Formula  Method  Remark  Result
Y/InSe monolayer with one upper-face Se monovacancy (one Y atom, no substrate)  RPBE on r²SCAN+rVV10 geometries  not checked against measurements; may not be converged; a trap on the path costs more to leave; from below, a trap on the path costs more to leave  crossing barrier from the upper face to the lower face, with the landed adatom as initial state 1.01 eV; energy barrier for penetration through the sheet from below, measured from the landing site 0.83 eV
one Zr atom on a free-standing trigonal-prismatic (1H) MoTe₂ monolayer lacking one Te atom in the upper face and the Te atom directly beneath it  HSE06+rVV10 on r²SCAN+rVV10 geometries  not checked against measurements; a trap on the path costs more to leave; leaving the opening costs more  barrier to cross the sheet from its landing position 0.83 eV
one Sc atom on free-standing monolayer 1H-WS2 with a vacancy of one W and three of its S neighbours (cut from the upper face)  RPBE on r²SCAN+rVV10 geometries  not checked against measurements; leaving the opening costs more  crossing barrier from the upper face to the lower face, with the landed adatom as initial state 0.36 eV; energy barrier for penetration through the sheet from below, measured from the landing site 0.15 eV
one Ta atom on free-standing pristine monolayer 1H-MoS₂, at 6% biaxial tension  r²SCAN+rVV10  not checked against measurements; the top is a crossing of two electronic states; a trap on the path costs more to leave  barrier to cross the sheet from its landing position 1.29 eV
one Br atom on free-standing graphene with a four-atom hole (one C and its three neighbours)  r²SCAN+rVV10  r2SCAN+rVV10 missed the one such barrier measured; bonds of the sheet break open  Ea for sheet penetration from the landing site 0.88 eV; TS energy for crossing the sheet (free-atom reference) -0.43 eV; energy relative to ½ Br₂ at the transition state for passing through 0.73 eV; penetration TS energy referenced to an adatom on the defect-free sheet 0.31 eV
single selenium atom on a pristine suspended single-layer 1H-MoS₂ membrane  HSE06-D3(BJ) on r²SCAN+rVV10 geometries  r2SCAN+rVV10 missed the one such barrier measured; bonds of the sheet break open; the guest pulls one of the sheet's atoms from its place; the atom probably desorbs more easily than it passes; partly strain, at r2SCAN+rVV10's lattice constant  Ea for sheet penetration from the landing site 6.87 eV
single Y atom on unsupported 1H-phase MoTe₂ monolayer with one substitutional O at an upper-face Te site  r²SCAN+rVV10  not checked against measurements; a trap on the path costs more to leave; from below, a trap on the path costs more to leave; assumes that the spin changes freely  crossing barrier from the upper face to the lower face, with the landed adatom as initial state 2.28 eV; energy barrier for penetration through the sheet from below, measured from the landing site 0.43 eV
one Pt atom on free-standing pristine monolayer 1H-WSe₂, at 6% biaxial tension  RPBE on r²SCAN+rVV10 geometries  not checked against measurements; a trap on the path costs more to leave  barrier to cross the sheet from its landing position 0.99 eV
one Au atom on free-standing pristine monolayer 1T-PtSe2  HSE06+rVV10 on r²SCAN+rVV10 geometries  not checked against measurements; may not be converged  barrier to cross the sheet from its landing position 2.20 eV
one cadmium atom on an unsupported 1T-PtSe₂ monolayer with two selenium vacancies, one on each side, at the closest possible distance  r²SCAN+rVV10  not checked against measurements; leaving the opening costs more  barrier to cross the sheet from its landing position 0.97 eV
one Sr atom on free-standing monolayer 1T-HfS2 with two S vacancies, one in each face and as close as they can be  HSE06+rVV10 on r²SCAN+rVV10 geometries  not checked against measurements; assumes that the spin changes freely  barrier to cross the sheet from its landing position 2.18 eV
Ca single atom + V_Se(top) in free-standing 1T-HfSe₂ monolayer  RPBE on r²SCAN+rVV10 geometries  not checked against measurements; may not be converged  crossing barrier from the upper face to the lower face, with the landed adatom as initial state 2.99 eV; energy barrier for penetration through the sheet from below, measured from the landing site 2.79 eV
isolated O atom on unsupported graphene containing an SW(55-77) defect  rev-vdW-DF2 on r²SCAN+rVV10 geometries  r2SCAN+rVV10 missed the one such barrier measured; bonds of the sheet break open; only between two bound sites, not for getting free; partly strain, at r2SCAN+rVV10's lattice constant  Ea for sheet penetration from the landing site 2.26 eV
Sr single atom on pristine GaSe monolayer, free-standing  RPBE on r²SCAN+rVV10 geometries  not checked against measurements  barrier to cross the sheet from its landing position 2.40 eV
one N atom on suspended monolayer hexagonal BN with a single B vacancy, its 3 rim atoms substituted with O  r²SCAN+rVV10  r2SCAN+rVV10 missed the one such barrier measured; a trap on the path costs more to leave; the highest hop lies on one face, not in the crossing; the atom probably desorbs more easily than it passes; the top is a crossing of two spin states, not a saddle; changing places with one of the sheet's atoms may be far easier  Ea for sheet penetration from the landing site 0.97 eV
one Re atom on suspended monolayer 1H-MoS₂ where the two S atoms of one column are both exchanged for O  rev-vdW-DF2 on r²SCAN+rVV10 geometries  not checked against measurements; a trap on the path costs more to leave  barrier to cross the sheet from its landing position 1.70 eV
lone hafnium adatom on suspended monolayer graphene with a subnanometre one-ring pore (six C atoms removed) whose 6 edge atoms are each capped by one fluorine atom  RPBE on r²SCAN+rVV10 geometries  not checked against measurements; a trap on the path costs more to leave  barrier to cross the sheet from its landing position 0.24 eV
one Ta atom on free-standing pristine monolayer 1H-WSe₂, at 4% biaxial tension  HSE06+rVV10 on r²SCAN+rVV10 geometries  not checked against measurements; may not be converged; a trap on the path costs more to leave  barrier to cross the sheet from its landing position 0.56 eV
one Re atom on free-standing monolayer h-BN with a Stone-Wales defect  RPBE on r²SCAN+rVV10 geometries  not checked against measurements  crossing barrier from the upper face to the lower face, with the landed adatom as initial state 2.83 eV; energy barrier for penetration through the sheet from below, measured from the landing site 2.83 eV
one Cl atom on suspended monolayer hexagonal BN with a single B vacancy, its 3 rim atoms substituted with O  rev-vdW-DF2 on r²SCAN+rVV10 geometries  r2SCAN+rVV10 missed the one such barrier measured; bonds of the sheet break open; the atom probably desorbs more easily than it passes; partly strain, at r2SCAN+rVV10's lattice constant  Ea for sheet penetration from the landing site 3.44 eV
Ca single atom + V_Se(top) in free-standing 1T-PtSe₂ monolayer  HSE06+rVV10 on r²SCAN+rVV10 geometries  not checked against measurements  crossing barrier from the upper face to the lower face, with the landed adatom as initial state 2.48 eV; energy barrier for penetration through the sheet from below, measured from the landing site 2.18 eV
one H atom on suspended monolayer hexagonal BN with a single B vacancy, its 3 rim atoms substituted with O  rev-vdW-DF2 on r²SCAN+rVV10 geometries  r2SCAN+rVV10 missed the one such barrier measured; the atom probably desorbs more easily than it passes; partly strain, at r2SCAN+rVV10's lattice constant  Ea for sheet penetration from the landing site 0.90 eV
one P atom on suspended monolayer hexagonal BN with a single B vacancy, its 3 rim atoms substituted with O  rev-vdW-DF2 on r²SCAN+rVV10 geometries  r2SCAN+rVV10 missed the one such barrier measured; bonds of the sheet break open; the atom probably desorbs more easily than it passes; assumes that the spin changes freely; partly strain, at r2SCAN+rVV10's lattice constant  Ea for sheet penetration from the landing site 1.94 eV
one rhenium atom on an unsupported 1T-HfSe₂ monolayer with two selenium vacancies, one on each side, at the closest possible distance  r²SCAN+rVV10  not checked against measurements; the empty opening is metastable; leaving the opening costs more  barrier to cross the sheet from its landing position 1.22 eV